Computed values

r2SCAN meta-GGA predicts that Cr3V [Immm, orthorhombic] has a volume dependence of the magnetic moment, ∂ln m/∂ln V of 2.24 and a bulk modulus under hydrostatic loading of 113 GPa.

r2SCAN meta-GGA gives Heusler Co2MnSb [Fm-3m] a volume dependence of the magnetic moment, ∂ln m/∂ln V of 0.23 and a bulk modulus under hydrostatic loading of 181 GPa.

r2SCAN meta-GGA predicts that Fe2GaY6 [Immm, orthorhombic] has a volume dependence of the magnetic moment, ∂ln m/∂ln V of 1.12 and a bulk modulus under hydrostatic loading of 54.2 GPa.

r²SCAN+U gives NiO6SbZn2 [P21/m, monoclinic] a volume dependence of the magnetic moment, ∂ln m/∂ln V of 2.22 and a bulk modulus under hydrostatic loading of 175 GPa.

r2SCAN meta-GGA predicts that MnSe2Zr6 [P-62m, hexagonal] has a volume dependence of the magnetic moment, ∂ln m/∂ln V of 2.46 and a bulk modulus under hydrostatic loading of 114 GPa.

r2SCAN meta-GGA gives Co2SiV [Fm-3m, cubic] a volume dependence of the magnetic moment, ∂ln m/∂ln V of 0.22 and a bulk modulus under hydrostatic loading of 241 GPa.

r2SCAN meta-GGA gives manganese monoboride [Cmcm, orthorhombic] a volume dependence of the magnetic moment, ∂ln m/∂ln V of 1.29 and a bulk modulus under hydrostatic loading of 249 GPa.

r2SCAN meta-GGA gives AlMnSc [Imma, orthorhombic] a volume dependence of the magnetic moment, ∂ln m/∂ln V of 0.86 and a bulk modulus under hydrostatic loading of 79.3 GPa.

r2SCAN meta-GGA gives PtRuV2 [C2/m, monoclinic] a volume dependence of the magnetic moment, ∂ln m/∂ln V of 15.9 and a bulk modulus under hydrostatic loading of 238 GPa.

r2SCAN meta-GGA gives Al6MnRu5 [Cmmm, orthorhombic] a volume dependence of the magnetic moment, ∂ln m/∂ln V of 0.74 and a bulk modulus under hydrostatic loading of 195 GPa.

r2SCAN meta-GGA predicts that AuCrS2 [R-3m] has a volume dependence of the magnetic moment, ∂ln m/∂ln V of 0.53 and a bulk modulus under hydrostatic loading of 75.9 GPa.

r2SCAN meta-GGA predicts that Co3Ga2Mn [P-3m1, trigonal] has a volume dependence of the magnetic moment, ∂ln m/∂ln V of 1.51 and a bulk modulus under hydrostatic loading of 175 GPa.

r2SCAN meta-GGA predicts that ScNi7 [Fm-3m] has a volume dependence of the magnetic moment, ∂ln m/∂ln V of 1.69 and a bulk modulus under hydrostatic loading of 180 GPa.

r2SCAN meta-GGA gives C4Er2Mn [P-1, triclinic] (remark: 4f moments left out) a volume dependence of the magnetic moment, ∂ln m/∂ln V of 2.01 and a bulk modulus under hydrostatic loading of 134 GPa.

r²SCAN+U predicts that BaCa2VF8 [P2/m] has a volume dependence of the magnetic moment, ∂ln m/∂ln V of 0.02 and a bulk modulus under hydrostatic loading of 62.5 GPa.

r2SCAN meta-GGA predicts that B2Mg2Rh5V [P4/mbm, tetragonal] has a volume dependence of the magnetic moment, ∂ln m/∂ln V of 4.29 and a bulk modulus under hydrostatic loading of 206 GPa.

r2SCAN meta-GGA gives Al2LaY2 [P4/mbm, tetragonal] a volume dependence of the magnetic moment, ∂ln m/∂ln V of 3.19 and a bulk modulus under hydrostatic loading of 52.9 GPa.

r2SCAN meta-GGA predicts that cubic Laves phase LaRu2 has a volume dependence of the magnetic moment, ∂ln m/∂ln V of 9.36 and a bulk modulus under hydrostatic loading of 139 GPa.

r2SCAN meta-GGA gives SiY2Zn [P21/m, monoclinic] a volume dependence of the magnetic moment, ∂ln m/∂ln V of -0.80 and a bulk modulus under hydrostatic loading of 75.9 GPa.

r2SCAN meta-GGA gives Yb2Cr2C3 [C2/m] a volume dependence of the magnetic moment, ∂ln m/∂ln V of 4.62 and a bulk modulus under hydrostatic loading of 124 GPa.

r2SCAN meta-GGA gives Co2MgSc3 [P4/mmm, tetragonal] a volume dependence of the magnetic moment, ∂ln m/∂ln V of 1.20 and a bulk modulus under hydrostatic loading of 71.4 GPa.

r2SCAN meta-GGA predicts that Al2MnZr6 [P-62m, hexagonal] has a volume dependence of the magnetic moment, ∂ln m/∂ln V of 3.96 and a bulk modulus under hydrostatic loading of 87.1 GPa.

r2SCAN meta-GGA gives Fe2Pt9Ti [P4/mmm, tetragonal] a volume dependence of the magnetic moment, ∂ln m/∂ln V of 0.26 and a bulk modulus under hydrostatic loading of 252 GPa.

r2SCAN meta-GGA predicts that Al4Fe2Rh [P2/m, monoclinic] has a volume dependence of the magnetic moment, ∂ln m/∂ln V of 1.53 and a bulk modulus under hydrostatic loading of 132 GPa.

r2SCAN meta-GGA gives Co6PdY12 [Im-3, cubic] a volume dependence of the magnetic moment, ∂ln m/∂ln V of 4.44 and a bulk modulus under hydrostatic loading of 52.2 GPa.

r²SCAN+U predicts that Fe2O9S2 [C2/m, monoclinic] has a volume dependence of the magnetic moment, ∂ln m/∂ln V of 0.05 and a bulk modulus under hydrostatic loading of 37.6 GPa.

r2SCAN meta-GGA gives As3EuNi5 [Cmcm, orthorhombic] a volume dependence of the magnetic moment, ∂ln m/∂ln V of 0.00 and a bulk modulus under hydrostatic loading of 137 GPa.

r2SCAN meta-GGA gives MnRhSi2Y [I-4m2, tetragonal] a volume dependence of the magnetic moment, ∂ln m/∂ln V of 0.86 and a bulk modulus under hydrostatic loading of 135 GPa.

r2SCAN meta-GGA gives Co2Ga9Sc3 [Immm, orthorhombic] a volume dependence of the magnetic moment, ∂ln m/∂ln V of 3.32 and a bulk modulus under hydrostatic loading of 105 GPa.

r2SCAN meta-GGA gives Co6MgTi5 [Immm, orthorhombic] a volume dependence of the magnetic moment, ∂ln m/∂ln V of 1.97 and a bulk modulus under hydrostatic loading of 150 GPa.

r2SCAN meta-GGA gives Dy2CoGe2 [C2/m] (remark: 4f moments left out) a volume dependence of the magnetic moment, ∂ln m/∂ln V of 1.48 and a bulk modulus under hydrostatic loading of 96.5 GPa.

r2SCAN meta-GGA gives MnRu5Sc4 [P4/mmm, tetragonal] a volume dependence of the magnetic moment, ∂ln m/∂ln V of 0.98 and a bulk modulus under hydrostatic loading of 157 GPa.